DFT results

PET-MAD-S 1.6 (machine-learned potential) gives ordered Mg0.25Cd0.75F2 (Immm) a volume per atom of 14.1 Å3/atom.

DFT (PBEsol) predicts that AsC2GaTi4 (P-6m2) has an elastic stiffness c33 of 278.8 GPa, an elastic stiffness c44 of 126.8 GPa, a polycrystalline Poisson's ratio ν (Hill average) of 0.277, a polycrystalline longitudinal elastic wave velocity v_l of 6.946 km/s, a transverse elastic wave velocity in the polycrystal of 3.856 km/s and a Debye temperature from elastic constants of 541.9 K.

r2SCAN meta-GGA predicts that Ba2H2O2ClBr (P3m1) has an ε(0) of 6.8.

HSE06 hybrid DFT predicts that AlCuPdRh (F-43m) ((111) in-plane biaxial strain of +3%, no out-of-plane cell relaxation) has a density of electronic states g(E) within roughly 0.2 eV on either side of the Fermi level of 0.164 states/eV per atom, an average Fermi velocity of 9.919 10⁵ m/s, an energy relative to the unstrained structure of 29.21 meV atom⁻¹ and a mean in-plane stress (negative in compression) of 10.92 GPa.

r2SCAN meta-GGA gives BaNi2ScSi2 (P4mm) a density of electronic states g(E) within roughly 0.2 eV on either side of the Fermi level of 0.756 states/eV per atom, an isotropic shear modulus μ (Hill approximation) of 28.58 GPa, a VRH Young's modulus of 71.61 GPa, an elastic stiffness c11 of 127.8 GPa, an elastic stiffness c12 of 18.18 GPa and an elastic stiffness c13 of 33.41 GPa.

TM gives ordered Sc0.5Ga0.5N (R-3m) (uniaxially strained by +2% along [0001]) an energy relative to the unstrained structure of 4.895 meV atom⁻¹ and a uniaxial stress (tension positive) of 7.710 GPa.

DFT (PBEsol) gives L21 HfPd2Sn (under biaxial strain of -1.6% in the (001) plane) (remark: without LO-TO splitting) a top zone-centre optical mode of 149 cm⁻¹.

B1WC predicts that Al4As4InN (R3m) has a calculated energy band gap of 0.56 eV.

N12 gives PtZn3 (I4/mmm) a density of electronic states g(E) within roughly 0.2 eV on either side of the Fermi level of 0.226 states/eV per atom and an average Fermi velocity of 9.723 10⁵ m/s.

DFT (PBEsol) predicts that BaMgZrSe4 (P4/nbm) has an ε(0) of 8.5.

MACE-MPA-0 (machine-learned potential) gives ScZrRuFe (F-43m) a lowest Γ-point phonon frequency excluding acoustic modes (imaginary reported as negative) of 167.0 cm⁻¹.

r2SCAN meta-GGA predicts that O6PbSn2Sr (R3) ([0001] axis strained by +1.6%, remaining dimensions unchanged) has an ε(0) of 13.2.